DFT results

compound; space group; case; functional; remark; result
alpha-alumina; -; C_{O}–La_{Al} center, charge +1, spin 1/2, about C1 symmetry, nucleus: C with 1 O at 1.45 Å, 3 Al at 1.94 to 2.26 Å and 1 La at 2.38 Å, part of the defect and with the most spin; HSE06; this charge is never the stable one; "principal ¹³C hyperfine coupling constant of smallest magnitude -6.26 MHz; intermediate-magnitude principal value of the ¹³C hyperfine tensor -10.9 MHz; ¹³C hyperfine principal value A_zz (largest in magnitude) 180 MHz; core-polarization correction to the ¹³C Fermi-contact hyperfine coupling -71.3 MHz"
P42/nmc tetragonal ZrO2 containing 6.25% barium and 12.5% tantalum on the metal sites; -; σ = 0, single SQS configuration, Zr26Ta4Ba2O64; PBEsol; "not checked against measurements; the tetragonal cell is distorted, and is tetragonal only on average"; "shortest lattice parameter of the pseudocubic cell 5.141 Å; intermediate pseudocubic lattice constant 5.172 Å; max(a_pc, b_pc, c_pc) 5.176 Å"
the reaction 4 Al(CH3CH(CH2)CH3)3(g) + 9/2 [Cu(Me-amd)]2(g) → Cu9Al4(s) + 9 HMe-amd(g) + 12 CH3C(CH2)CH3(g) + 3/2 H2(g); -; HMe-amd: N,N'-dimethylacetamidine, Me-amd: N,N'-dimethylacetamidinate; optB88-vdW//rev-vdW-DF2; this method missed its lab check, putting depositions too far uphill; "ΔE_elec of reaction 0.61 eV; free energy change of the reaction at 200 °C, 1 bar of each gas -11.55 eV; free energy change of the reaction at 300 °C, 1 bar of each gas -13.89 eV; free energy change of the reaction at 400 °C, 1 bar of each gas -16.22 eV"
a-InGaO (In:Ga = 1:1); -; "O atom (bonded to 4 Ga; 3.24 Å from the defect) at interstitial H (charge -1; as H on metal; nearest metals Ga at 1.5 Å, In at 2.3 Å, Ga at 3.2 Å, In at 3.3 Å and Ga at 3.3 Å)"; LAK on r²SCAN geometries; "such values missed their lab check; a learned potential made the glass; usually not the lowest form at this charge"; C_Q(¹⁷O) 3.94 MHz
bare Cu(100) substrate; -; ordered monolayer of the carboxylic acid C12H22O2 (R-COOH → RCOO* + ½ H2, R = undec-10-enyl), 4.51 molecules/nm², 2 per cell; optB88-vdW on rev-vdW-DF2 geometries; not checked against measurements; energy change per molecule on reaction of the gas with the uncoated surface (negative if energy is released) -2.20 eV
TS1 (TiF3-OTi(OH)3 + H3PO4, Ti–O cleavage, TiO2 cluster model, aq.); -; "3 further explicit waters, etchant at 1 mol/L, a path on which the metal first binds the new group; at this point: Ti-O forms"; B3LYP-D4/C-PCM; -; "titanium–oxygen separation along the bond to the leaving group 1.802 Å; imaginary frequency magnitude 79 cm^-1; d(Ti–O) of the forming bond 3.011 Å; angle between the forming bond and the leaving-group bond 71 degrees"
Si3N4 on the polar faces of Al0.25Ga0.75N; -; "N atom (bonded to 2 Si at 1.72 Å and 1 Ga at 1.90 Å; 2.8 Å from the defect's centre; 1.2 Å into the amorphous Si3N4 from the interface at the metal face (0001) of Al0.25Ga0.75N) at an N dangling bond (backed by two Si and one Ga) (charge 0; spin moment 1 μB; 1.3 Å into the amorphous Si3N4 from the interface at the metal face (0001) of Al0.25Ga0.75N) in a stack"; HSE06 ΔSCF; "atoms' shifts narrowly missed their lab check; one small model of the interface; the mean of any spin-split line; the carrier is trapped on other atoms nearby"; defect-induced shift in the N 1s binding energy of the same atom -0.03 eV
polar orthorhombic ZrO2 (space group Pca2_1) with 3.12% of the cations replaced by Al and 1.56% of the anions replaced by H; -; σ = 0, single SQS configuration, Zr31AlO63H; r2SCAN; not checked against measurements; orientationally averaged ε_∞ 5.01
amorphous In-Ga oxide (In:Ga = 2:1); -; "O atom (bonded to 3 In; 3.76 Å from the defect) at an O vacancy (charge +2; the missing O was bonded to 2 In and 1 Ga; nearest metals Ga at 2.0 Å, In at 2.3 Å, In at 2.6 Å, Ga at 2.9 Å and Ga at 3.7 Å)"; r2SCAN; "not checked against measurements; a learned potential made the glass; without the cell's charged background, about 0.2 eV higher per unit of positive charge; with the core hole its sign may differ"; "initial-state O 1s core-level shift (CLS) from the mean O binding energy in the defect-free film -0.89 eV; ΔE_B(O 1s, initial state) with respect to the same site in the defect-free cell -0.05 eV"
the reaction Rh(C2H4)2(acac)* → Rh(C2H4)2* + acac* on Rh(111) precovered with 11.4 Al per nm²; -; 1.57 nm² cell, acac: acetylacetonate; RPBE//rev-vdW-DF2; "the layer has a lower arrangement that the search missed; the surface itself rearranges; the search may have missed a lower arrangement of the layer; the clean surface's value is doubtful; it binds differently on the clean surface"; transition-state destabilization relative to the clean surface, both energies referenced to the gas (positive = less stable) -2.75 eV
NbB2; P6/mmm; Ta migration by the vacancy mechanism, on Nb's site, paired with a vacancy of Nb; r2SCAN; -; "Q_B(Ta, TS) from Bader charge analysis 1.28 e; magnetic moment of Ta at the transition state 0.59 μB; defect relaxation volume in the saddle-point configuration 2.7 Å^3; minimum Ta-B distance at the transition state 2.14 Å; minimum Ta-Nb distance at the transition state 2.74 Å"
a-InZnO (In:Zn = 1:1); -; "O atom (bonded to 1 In and 3 Zn; 2.65 Å from the defect) at interstitial H (charge -1; as a hydroxyl; nearest metals Zn at 2.4 Å, Zn at 2.5 Å, Zn at 2.8 Å, Zn at 2.8 Å and Zn at 2.8 Å)"; r2SCAN; "not checked against measurements; a learned potential made the glass; it may ionize in a larger cell; metals trap two of the electrons, and in HSE06 such forms are almost never as stable as charge +1; without the cell's charged background, about 0.2 eV higher per unit of positive charge; with the core hole its sign may differ"; "initial-state O 1s core-level shift (CLS) from the mean O binding energy in the defect-free film -0.62 eV; ΔE_B(O 1s, initial state) with respect to the same site in the defect-free cell -0.43 eV"
diamond(001)-2×1, clean; -; neutral Si atom on C's site, 1.01 nm² simulation cell; RPBE//r²SCAN+rVV10; "r2SCAN+rVV10 missed its lab check; a structure isn't fully relaxed; its electronic state is in doubt"; E(layer 4, under a dimer row) − E(layer 9) 1.37 eV
wurtzite GaN; P63mc; Co on Ga's site, charge +1, spin 5/2, about C3v symmetry, nucleus: N with 1 Co at 1.91 Å and 3 Ga at 1.98 to 1.99 Å, 1.91 Å from the atom with the most spin, mean of 3 alike; PBEsol on HSE06 geometries; -; "a_iso(¹⁴N) 5.74 MHz; axial part b of the ¹⁴N hyperfine interaction (A∥ = a_iso + 2b) 1.30 MHz; ¹⁴N quadrupole coupling constant e²qQ/h -0.30 MHz; ∫(ρ↑ − ρ↓) dV over the atom's Voronoi cell 0.345 electrons"
ditantalum nitride; P-31m, trigonal; interstitial Ir diffusion; RPBE on r²SCAN geometries; "not checked against measurements; a lower, disordered structure isn't counted"; "migration energy in the (001) plane 1.10 eV; barrier to long-range 3D migration 1.73 eV; dissolution energy of Ir at the rate-limiting saddle point (reference: bulk iridium) 7.37 eV"
bare (0001) face of beta-Si3N4; -; C atom (bonded to O and 2 Co, and to N of the surface) of intact adsorbed dicobalt hexacarbonyl tert-butylacetylene, coverage 0.67 × 10¹⁴ cm⁻²; PBEsol ΔSCF on r²SCAN+rVV10 geometries; "its lab check passed, but had no case like this; the surface is metastable, as it has a lower form; partly dissociated, with a bond stretched by over 18%; at best metastable, as a reacted form is lower; a bond of the surface opens; less sure, as electrons probably drifted into a level that the hole pulls down"; C 1s BE (vs. E_vac of the adsorbate-free surface, one-point calibration to experiment) 292.08 eV